| formula | symmetry | system | functional | result |
|---|---|---|---|---|
| 4H-SiC | P63mc | Cd on Si's site, 4H polytype, charge +1, spin 3/2, on the hexagonal site of Si, about C3v symmetry, nucleus: C with 4 Si at 1.88 to 1.89 Å, 2.88 Å from the atom with the most spin, mean of 6 alike | DD-PBE0 on HSE06 geometries | isotropic ¹³C hyperfine coupling constant 3.22 MHz; b(¹³C) (where A∥ = a + 2b) 2.24 MHz; net spin within the atom's Voronoi cell 0.061 electrons |
| diamond (C) | - | S(C)–Mg(C) pair, charge +1, spin 1/2, about C3v symmetry, nucleus: C with 4 C at 1.54 to 1.57 Å, 2.55 Å from the atom with the most spin, mean of 3 alike | HSE06 | isotropic ¹³C hyperfine coupling constant 11.0 MHz; b(¹³C) (where A∥ = a + 2b) 0.68 MHz; net spin within the atom's Voronoi cell 0.007 electrons; net s-electron spin within the atom's projector augmented-wave sphere 0.002 electrons; atomic p spin population ρp (PAW sphere) 0.003 electrons |